Crystal, Case, Theory, Remark, Result
amorphous In-Zn-O with In:Zn = 1:1, "O atom (neighbours Zn at 1.88 Å (which has 4 O), In at 2.03 Å (5 O), In at 2.16 Å (5 O); 3.18 Å from the defect) at an O vacancy with one H 3.4 Å away (charge -1; as H on metal; the missing O was bonded to 3 In and 1 Zn; the metals nearest to the vacant site are Zn at 1.6 Å, In at 1.9 Å, In at 1.9 Å, In at 2.8 Å and In at 3.4 Å)", LAK on r2SCAN geometries, "such values missed their lab check; a learned potential made the glass; it may ionize in a larger cell; metals trap two of the electrons, and in HSE06 such forms are almost never as stable as charge +1", NQCC C_Q for ¹⁷O 4.41 MHz; asymmetry parameter η of the electric field gradient tensor 0.42
amorphous In-Ga oxide (In:Ga = 3:1), "O atom (bonded to 3 In and 1 Ga; 2.64 Å from the defect) at interstitial H (charge -1; as H on metal; nearest metals Ga at 1.6 Å, Ga at 2.9 Å, In at 2.9 Å, In at 3.0 Å and Ga at 3.2 Å)", DFT-r2SCAN, such values missed their lab check; a learned potential made the glass; usually not the lowest form at this charge, NQCC C_Q for ¹⁷O 1.56 MHz; asymmetry parameter η of the electric field gradient tensor 0.85
a-In–Ga–Zn–O with cation ratio In:Ga:Zn = 1:4:1, "O atom (bonded to 2 In and 1 Ga; 3.06 Å from the defect) at interstitial H (charge -1; as H on metal; nearest metals Zn at 1.7 Å, In at 1.8 Å, Ga at 2.8 Å, Ga at 2.9 Å and Ga at 3.4 Å)", LAK on r2SCAN geometries, such values missed their lab check; a learned potential made the glass; usually not the lowest form at this charge, NQCC C_Q for ¹⁷O 5.52 MHz
amorphous Ga₂O₃, "O atom (bonded to 3 Ga; 3.12 Å from the defect) at interstitial H (charge +1; as a hydroxyl; nearest metals Ga at 2.5 Å, Ga at 2.5 Å, Ga at 2.7 Å, Ga at 2.9 Å and Ga at 3.1 Å)", HSE06 on r2SCAN geometries, such values missed their lab check; a learned potential made the glass, NQCC C_Q for ¹⁷O 6.04 MHz
amorphous In-Ga-O with In:Ga = 1:5, "O atom (bonded to 3 Ga; 3.14 Å from the defect) at interstitial H (charge +1; as a hydroxyl; nearest metals Ga at 2.3 Å, Ga at 2.5 Å, Ga at 2.6 Å, Ga at 2.7 Å and Ga at 2.9 Å)", DFT-r2SCAN, such values missed their lab check; a learned potential made the glass, NQCC C_Q for ¹⁷O 4.92 MHz; asymmetry parameter η of the electric field gradient tensor 0.55
a-In–Ga–Zn–O with cation ratio In:Ga:Zn = 1:2:1, "O atom (bonded to 2 In and 2 Ga; 3.93 Å from the defect) at interstitial H (charge -1; as a hydroxyl; nearest metals Zn at 2.3 Å, Ga at 2.6 Å, In at 2.7 Å, In at 2.7 Å and In at 2.8 Å)", HSE06 on r2SCAN geometries, "such values missed their lab check; a learned potential made the glass; metals trap two of the electrons, and in HSE06 such forms are almost never as stable as charge +1; includes a lasting rearrangement of the glass", NQCC C_Q for ¹⁷O 3.91 MHz
a-In–Ga–Zn–O with cation ratio In:Ga:Zn = 1:3:2, "O atom (bonded to 2 Ga and 1 Zn at 1.83 to 1.99 Å), defect-free, melt-quenched sample 8", DFT-r2SCAN, such values missed their lab check; a learned potential made the glass, NQCC C_Q for ¹⁷O 5.12 MHz; asymmetry parameter η of the electric field gradient tensor 0.27
a-In–Ga–Zn–O with cation ratio In:Ga:Zn = 1:1:4, "O atom (bonded to 1 In and 3 Zn at 1.90 to 2.34 Å), defect-free, melt-quenched sample 5", HSE06 on r2SCAN geometries, "such values missed their lab check; a learned potential made the glass; the sign means little, as η is near 1", NQCC C_Q for ¹⁷O -3.96 MHz